Calculated properties

hydroxylated monoclinic HfO2(-111), with 2.3 terminal OH and 2.3 bridging OH per nm², band of the symmetric In-C stretch of CH3 bonded to In (one mode per cell) at the reacting site after the step O-H* + InMe3 → O-InMe2* + CH4, 1.3 nm² cell by rev-vdW-DF2 (remark: such values missed their lab check in r2SCAN+rVV10; the product may have lower forms) → vibrational frequency in the harmonic approximation 453 cm⁻¹
amorphous SiO2 surface model (OH coverage = 4.1 nm⁻²), band of the bend of OH bonded to Si (mixed with the motion of the slab's own bonds; the 3rd highest in wavenumber of 3 such; one mode per cell) at the reacting site before the step O-H* + SiMe3(NEt2) → O-SiMe2(NEt2)* + CH4, cell covering 1.5 square nanometres by rev-vdW-DF2 (remark: such values missed their lab check in r2SCAN+rVV10; one small patch, and a learned potential made the glass; less sure, as it couples to atoms that were held) → vibrational frequency in the harmonic approximation 818 cm⁻¹
H-terminated Si(100)-(2×1) (one H per dimer atom), band of the skeletal bend at CH bonded to two C and Hf (the 2nd highest in wavenumber of 3 such; 2 modes per cell) at the reacting site after the step Si-H* + Hf(MeCp)2Me(OMe) → Si-Hf(MeCp)2(OMe)* + CH4, cell covering 1.2 square nanometres by PBEsol (remark: the product may have lower forms) → intensity-weighted band center in the harmonic approximation 607 cm⁻¹
GaN (gallium nitride), sulfur atom occupying a nitrogen lattice site next to a nitrogen vacancy, charge 0, Cs symmetry, local vibrational mode: the 3rd highest of 3, in a phonon gap by r2SCAN (remark: its lab check passed, but had no case like this; the structure may be metastable in r2SCAN) → vibrational frequency in the harmonic approximation 354 cm⁻¹
p(2×2)-O on Ru(0001) at a quarter monolayer in hcp hollows, band of the rock of CH3 bonded to N (mixed with the antisymmetric N-C stretch of CH3 bonded to N; the 2nd highest in wavenumber of 3 such; 2 modes per cell) at the reacting site after the step SiMe3(NMe2) → SiMe3* + NMe2*, cell covering 1.0 square nanometres by PBEsol (remark: such values missed their lab check in r2SCAN+rVV10; the product may have lower forms) → intensity-weighted band center in the harmonic approximation 1107 cm⁻¹
hydroxylated (-111) face of monoclinic-phase ZrO2 with bridge-bonded OH at an areal density of 4.5 nm⁻², band of the bend of OH bonded to two Zr (the higher in wavenumber of 2 such; one mode per cell) at the reacting site before the step O-HfCl3* + H2O → O-HfCl2(OH)* + HCl (earlier: HfCl4 binds at O-H and loses Cl as HCl), cell covering 1.3 square nanometres by PBEsol (remark: such values missed their lab check in r2SCAN+rVV10) → vibrational frequency in the harmonic approximation 808 cm⁻¹
hexagonal La2O3 in P-3m1, N on O's site next to Si on La's site, charge +2, at a 4-fold site of O, C1 symmetry, local vibrational mode: the 2nd highest of 5, shared by the defect's N and Si by r2SCAN (remark: its lab check passed, but had no case like this) → vibrational frequency in the harmonic approximation 854 cm⁻¹, ω_harm (defect ²⁸Si → ³⁰Si) 849 cm⁻¹, harmonic vibrational frequency with the defect's ¹⁴N replaced by ¹⁵N 840 cm⁻¹
clean Ir(111), band of the rock of CH3 bonded to N (the 3rd highest in wavenumber of 3 such; 5 modes per cell) at the reacting site after the step Ti(NMe2)4 → Ti(NMe2)3* + NMe2*, cell covering 1.0 square nanometres by rev-vdW-DF2 (remark: such values missed their lab check in r2SCAN+rVV10; the product may have lower forms) → intensity-weighted band center in the harmonic approximation 1041 cm⁻¹
a-Si3N4 with NH2 and NH surface densities of 4.3 and 4.3 nm⁻², band of the antisymmetric N-H stretch of hydrogen-bonded NH2 bonded to Si (one mode per cell) at the reacting site after the step N-H* + Hf(NMe2)4 → N-Hf(NMe2)3* + HNMe2, cell covering 1.2 square nanometres by r2SCAN+rVV10 (remark: such values missed their lab check in r2SCAN+rVV10; one small patch, and a learned potential made the glass; the product may have lower forms) → vibrational frequency in the harmonic approximation 3632 cm⁻¹, harmonic vibrational frequency upon H-to-D isotopic substitution 2681 cm⁻¹
bare AlN(10-10), band of the antisymmetric N-C stretch of CH3 bonded to N (mixed with the rock of CH3 bonded to N; the 3rd highest in wavenumber of 3 such; 2 modes per cell) at the reacting site after the step Hf(NMe2)4 → Hf(NMe2)3* + NMe2*, 0.9 nm² cell by PBEsol (remark: the product may have lower forms) → intensity-weighted band center in the harmonic approximation 1023 cm⁻¹
amorphous InGaZnO4 with 6.9 OH per nm², band of the rock of CH3 bonded to Sn (the lower in wavenumber of 2 such; 2 modes per cell) at the reacting site after the step O-SnMe3* + H2O → O-SnMe2(OH)* + CH4 (earlier: SnMe4 binds at O-H and loses Me as CH4), 1.2 nm² cell by PBEsol (remark: such values missed their lab check in r2SCAN+rVV10; one small patch, and a learned potential made the glass; another conformer than in r2SCAN+rVV10; the product may have lower forms) → intensity-weighted band center in the harmonic approximation 721 cm⁻¹
clean Mo(110), band of the symmetric C-H stretch of CH3 bonded to three Mo (one mode per cell) at the reacting site before the step Me* → CH2* + H* (earlier: Me is adsorbed alone), cell covering 1.1 square nanometres by rev-vdW-DF2 (remark: such values missed their lab check in r2SCAN+rVV10) → vibrational frequency in the harmonic approximation 2652 cm⁻¹
CuAu-I ordered InGaAs2, zinc atom occupying a gallium lattice site next to a hydrogen interstitial, In and Ga in alternate (001) planes (the real alloy is mostly random), charge 0, Cs symmetry, local vibrational mode: the 3rd highest of 3, a bend or wag of H across its bond to As by r2SCAN → vibrational frequency in the harmonic approximation 412 cm⁻¹, harmonic vibrational frequency (64-site supercell, single k-point) 420 cm⁻¹, harmonic LVM frequency ω after D-for-H substitution at the defect 304 cm⁻¹
cubic Y2O3 in Ia-3, N on O's site next to a vacancy of Y, charge +4, C1 symmetry, local vibrational mode: the 2nd highest of 6 by HSE06 at r2SCAN's lattice (remark: its lab check passed, but had no case like this) → vibrational frequency in the harmonic approximation 1437 cm⁻¹
GaSb (gallium antimonide), silicon atom occupying an antimony lattice site next to an antimony vacancy, charge +2, Cs symmetry, local vibrational mode: the 2nd highest of 3 by HSE06 at r2SCAN's lattice → harmonic vibrational frequency (64-site supercell, single k-point) 366 cm⁻¹
sapphire (alumina), carbon atom occupying an aluminum lattice site next to a silicon atom occupying an aluminum lattice site, charge -1, C1 symmetry, local vibrational mode: the 2nd highest of 5 by r2SCAN (remark: its lab check passed, but had no case like this) → vibrational frequency in the harmonic approximation 1056 cm⁻¹, harmonic wavenumber ν̃ with the defect's carbon-12 atom replaced by carbon-13 1055 cm⁻¹, ω_harm (defect ²⁸Si → ³⁰Si) 1043 cm⁻¹